{"formula": "monoclinic HfO2", "sg": "P21/c", "case": "Ti on Hf's site, charge -2, spin 1, about C1 symmetry, nucleus: O with 3 Hf at 2.09 to 2.21 Å and 1 Ti at 2.26 Å, 2.26 Å from the atom with the most spin", "xc": "HSE06", "oxygen-17 hyperfine interaction tensor eigenvalue closest to zero [MHz]": -1.15, "¹⁷O A-tensor eigenvalue of intermediate magnitude [MHz]": 1.91, "¹⁷O principal hyperfine coupling constant (largest in magnitude) [MHz]": 3.18, "core contribution to the ¹⁷O Fermi contact term [MHz]": 0.37}
{"formula": "α-quartz silica", "sg": "P3221, trigonal", "case": "As_Si-H_i, charge +1, spin 1/2, about C1 symmetry, nucleus: O with 1 Si at 1.65 Å and 1 As at 1.72 Å, 1.72 Å from the atom with the most spin", "xc": "HSE06", "remark": "this charge is never the stable one", "oxygen-17 hyperfine interaction tensor eigenvalue closest to zero [MHz]": -38.5, "¹⁷O A-tensor eigenvalue of intermediate magnitude [MHz]": -38.8, "¹⁷O principal hyperfine coupling constant (largest in magnitude) [MHz]": -62.4, "core contribution to the ¹⁷O Fermi contact term [MHz]": 4.69}
{"formula": "alpha-aluminum oxide", "case": "O_i-O_i, charge -1, spin 1/2, about C1 symmetry, nucleus: O with 3 Al at 1.80 to 1.86 Å, 2.19 Å from the atom with the most spin", "xc": "HSE06", "remark": "this charge is never the stable one", "oxygen-17 hyperfine interaction tensor eigenvalue closest to zero [MHz]": -4.88, "¹⁷O A-tensor eigenvalue of intermediate magnitude [MHz]": -5.03, "¹⁷O principal hyperfine coupling constant (largest in magnitude) [MHz]": -34.1, "core contribution to the ¹⁷O Fermi contact term [MHz]": 7.64}